{"compound": "nickel palladium telluride NiPdTe", "space_group": "P4/nmm, tetragonal", "method": "r2SCAN+rVV10", "theoretical E_gap [eV]": 0.00}
{"compound": "silver aluminum telluride", "space_group": "I-42d, tetragonal", "method": "HSE06 hybrid DFT", "largest principal value of the lattice thermal conductivity tensor at 300 K (HSE06, phonon BTE) [W/mK]": 2.00}
{"compound": "Ruddlesden-Popper Ba2ZrO4", "method": "Meep, on r2SCAN with the gap of HSE06", "WGP extinction ratio at 193 nm [dB]": 23.0, "transmission of the wire grid at 193 nm [%]": 21}
{"compound": "Mo5Cr11 intermetallic", "space_group": "Pm, monoclinic", "system": "(001) facet, no spin", "method": "DFT-LDA", "E_surf [J/m2]": 3.67}
{"compound": "MgZr2O5", "space_group": "Cmcm", "system": "temperature: 300, mass of: Mg, mass: 137.3", "method": "Boltzmann equation in r2SCAN, with Mg's mass set to 137.3", "share of κ_lat due to interband phonon tunnelling at 300 K (r2SCAN, Boltzmann equation, mass substitution on one element) [%]": 6.66, "four-phonon contribution to the total scattering rate of heat-carrying phonons at 300 K with one element's mass modified (BTE, r2SCAN) [%]": 9.2, "phonon mean free path at 50% cumulative lattice thermal conductivity at 300 K (BTE, r2SCAN, one element's mass changed) [nm]": 61.0, "a-axis lattice thermal conductivity κ_lat at 300 K with mass substitution on one element (r2SCAN, phonon BTE) [W/mK]": 7.22, "κl,b (300 K, BTE, r2SCAN, mass substitution on one element) [W/mK]": 5.88, "κL along c at 300 K (r2SCAN BTE, mass of one atomic species changed) [W/mK]": 6.31}
{"compound": "MgNiAl3 intermetallic", "space_group": "P2_1/m, monoclinic", "system": "(10-1) facet, no spin", "method": "r2SCAN meta-GGA", "E_surf [J/m2]": 1.15}
{"compound": "hafnium aluminum carbide Hf3Al3C", "space_group": "Fd-3m, cubic", "system": "(110) facet", "method": "r2SCAN meta-GGA", "E_surf [J/m2]": 1.98}
{"compound": "Y2Mn2O7", "space_group": "Fd-3m", "method": "Boltzmann equation in r2SCAN", "Wigner coherence term as a fraction of the total lattice thermal conductivity at 300 K (r2SCAN, Boltzmann transport) [%]": 11.86, "mean phonon Γ/ω at 300 K (r2SCAN BTE) [%]": 2.63}
{"compound": "AgCuHgGeTe4(110) surface", "space_group": "I-4, tetragonal", "method": "r2SCAN meta-GGA", "E_surf [J/m2]": 0.35}
{"compound": "DyCuOSe", "space_group": "P4/nmm, tetragonal", "method": "HSE06 hybrid DFT", "remark": "4f levels left out", "theoretical E_gap [eV]": 2.48}
{"compound": "lanthanum palladium phosphide La2Pd21P6", "space_group": "Fm-3m, cubic", "method": "r2SCAN meta-GGA", "formation enthalpy [eV atom⁻¹]": -0.68}
{"compound": "Mn2CrSbO6", "space_group": "R3, rhombohedral", "system": "temperature: 300, mass of: O, mass: 64.0", "method": "Boltzmann equation in the hybrid HSE06, with O's mass set to 64", "remark": "without scattering by spins", "HSE06 Boltzmann-transport mean phonon thermal conductivity at 300 K with mass substitution on one element [W/mK]": 6.17, "lattice thermal conductivity along the most conductive direction at 300 K from the Boltzmann transport equation (HSE06, atomic mass of one element changed) [W/mK]": 7.18, "HSE06 Boltzmann-transport lattice thermal conductivity κl along the poorest-conducting direction at 300 K after mass substitution on one element [W/mK]": 4.16, "phonon thermal conductivity anisotropy (highest/lowest direction) at 300 K from the Boltzmann equation in HSE06, with mass substitution on one element": 1.73, "isotopically pure κ_lat at 300 K (orientational average, phonon BTE, HSE06, mass substitution on one element) [W/mK]": 6.18, "κ_lat(300 K) along the a axis from the BTE with HSE06 force constants and mass substitution on one element [W/mK]": 7.18}